DFT results

Calculations on rhombohedral Ag1 Br1 Mg2 O6 (space group No. 146) with DFT (r2SCAN) yield a volumetric mass density of 4.888 g/cm³, a unit-cell parameter a of 5.337 Å and a c of 13.73 Å.